First-principles data

Formula, Symmetry, System, Theory, Remark, Result
Ag2Cu3NiSn2, Pm, "neutral Cu-on-Ag antisite (next to 2 Ag, 6 Cu and 4 Sn), 32-atom cell, from the pure elements", r²SCAN+rVV10, doubtful: it includes the strain energy of another functional's geometry, E_f -0.16 eV
Mg4Rh2Ag3 intermetallic, P-3m1, -, PET-MAD-S 1.6 (machine-learned potential), -, Voigt–Reuss–Hill shear modulus 34.83 GPa; modulus of elasticity (Hill average) 93.00 GPa; elastic stiffness coefficient c11 164.4 GPa; elastic stiffness coefficient c12 68.71 GPa; elastic stiffness coefficient c13 49.22 GPa; elastic stiffness coefficient c33 182.0 GPa